DFT results

crystal & symmetry & case & theory & remark & surface formation energy [J/m2] \\
\hline
Co-Ni compound Co$_3$Ni & I4/mmm, tetragonal & (100)-oriented surface, slab thickness = 3.5 Å & SevenNet-l3i5 (machine-learned potential) & - & 1.99 \\
platinum gold antimonide (Pt$_3$AuSb$_8$) & R$\bar{3}$, rhombohedral & (0001)-oriented surface, slab thickness = 3.8 Å & r2SCAN+SOC & doubtful: it includes the strain energy of another functional's geometry & 0.61 \\
Sr5Mg4Zn & P4/mmm & (101) surface, 15.9 Å film & r2SCAN & doubtful: it includes the strain energy of another functional's geometry & 0.60 \\
MoGeSi & P4/nmm & (100) surface, 6.8 Å film & r2SCAN & - & 2.12 \\
scheelite ZrGeO$_4$(101) surface & - & slab thickness = 13.3 Å & rigid-ion Morse (force field) & - & 2.18 \\
Mg-Sc-Ag compound MgSc$_4$Ag & P4/mmm, tetragonal & (110)-oriented surface, slab thickness = 9.2 Å & r2SCAN & - & 1.10 \\
La3GaO & C2/m & (110) surface, 12.4 Å film & r2SCAN+D3(BJ)-ATM & - & 0.98 \\
cesium protactinium fluoride (Cs$_2$PaF$_7$) & C2/c, monoclinic & (001)-oriented surface, slab thickness = 13.9 Å & HISS & doubtful: it includes the strain energy of another functional's geometry & 0.14 \\
magnesium yttrium nitride (MgY$_3$N) & R$\bar{3}$c, rhombohedral & (10$\bar{1}$0)-oriented surface, slab thickness = 5.9 Å & SevenNet-l3i5 (machine-learned potential) & doubtful & 0.82 \\
Hf-Ga compound Hf$_5$Ga & Cmmm, orthorhombic & (010)-oriented surface, slab thickness = 13.1 Å & SCAN+rVV10 & doubtful: it includes the strain energy of another functional's geometry & 2.22 \\
In-Al-Bi compound InAlBi$_2$ & I$\bar{4}$2d, tetragonal & (110)-oriented surface, slab thickness = 7.0 Å & PET-OMAD-S (machine-learned potential) & - & 0.37 \\
BaMgZn2Ga2 & P-3m1 & (11-20) surface, 8.8 Å film & r2SCAN & - & 0.76 \\
Sc$_3$GeTe$_2$(010) surface & C2/c, monoclinic & slab thickness = 6.0 Å & r2SCAN & - & 1.40 \\
Pt4Ni3Sn & I4/mmm & (100) surface, 3.9 Å film & r2SCAN & doubtful & 1.89 \\
magnesium indium nitride (Mg$_4$In$_2$N) & I4$_1$/amd, tetragonal & (110)-oriented surface, slab thickness = 6.2 Å & HISS & doubtful: it includes the strain energy of another functional's geometry & 1.02 \\
CaYAuSn & F-43m & (110) surface, 10.3 Å film & PBEsol & - & 0.78 \\
Ir-Al compound IrAl$_2$ & Cmcm, orthorhombic & (001)-oriented surface, slab thickness = 17.8 Å & MACE-MPA-0 (machine-learned potential) & - & 1.41 \\
Ru2Co3Ni2 & R3m & (11-20) surface, 6.4 Å film & PET-OMat-S (machine-learned potential) & - & 2.38 \\
Ca-La-Ni compound CaLa$_2$Ni$_2$ & Cmmm, orthorhombic & (100)-oriented surface, slab thickness = 8.3 Å & HSE06 & doubtful: it includes the strain energy of another functional's geometry & 0.73 \\
wolframite-type MgMoO4 & P2/c & (001) surface, 4.9 Å film & PET-MAD-S 1.6 (machine-learned potential) & - & 0.72 \\
CaRh2GaGe & I4mm & (100) surface, 8.3 Å film & SG4 & doubtful: it includes the strain energy of another functional's geometry & 1.67 \\
Ti-Rh compound Ti$_2$Rh & I4/mmm, tetragonal & (110)-oriented surface, slab thickness = 4.3 Å & HISS & doubtful: it includes the strain energy of another functional's geometry & 2.38 \\
Ti-Pd-In compound Ti$_3$Pd$_4$In$_2$ & P$\bar{3}$m1, trigonal & (10$\bar{1}$0)-oriented surface, slab thickness = 11.5 Å & r2SCAN & - & 1.58 \\
Sc-Pd-Zn compound ScPd$_5$Zn$_4$ & P4/mmm, tetragonal & (101)-oriented surface, slab thickness = 9.3 Å & HISS & doubtful: it includes the strain energy of another functional's geometry & 1.55 \\
Ba-Pt-Cu compound Ba$_2$PtCu & R3m, rhombohedral & (11$\bar{2}$0)-oriented surface, slab thickness = 4.4 Å & HSE06 & doubtful: it includes the strain energy of another functional's geometry & 0.49 \\
Hf-Pt-Cu compound HfPt$_2$Cu & Pmmn, orthorhombic & (100)-oriented surface, slab thickness = 9.1 Å & MACE-MPA-0 (machine-learned potential) & - & 1.45 \\
Fe-Pd-Ni compound Fe$_2$Pd$_3$Ni & C2/m, monoclinic & (100)-oriented surface, slab thickness = 15.8 Å & BEEF-vdW & doubtful: it includes the strain energy of another functional's geometry & 1.69 \\
scandium rhodium silicide (ScRh$_2$Si$_2$) & I4/mmm, tetragonal & (100)-oriented surface, slab thickness = 5.9 Å & PBEsol & - & 2.16 \\
indium gallium aluminum oxide (InGa$_2$AlO$_6$) & C2/c, monoclinic & (110)-oriented surface, slab thickness = 13.0 Å & r2SCAN+rVV10 & doubtful: it includes the strain energy of another functional's geometry & 1.34 \\
Sc$_2$SbTe(11$\bar{2}$0) surface & P6$_3$/mmc, hexagonal & slab thickness = 10.2 Å & HSE12s & doubtful: it includes the strain energy of another functional's geometry & 0.92 \\
wolframite-type GaNbO$_4$(001) surface & - & slab thickness = 4.9 Å & HSE06 & - & 1.09 \\
Co-Cu-Al compound CoCu$_6$Al & R$\bar{3}$m, rhombohedral & (11$\bar{2}$0)-oriented surface, slab thickness = 10.1 Å & HISS & doubtful: it includes the strain energy of another functional's geometry & 1.52 \\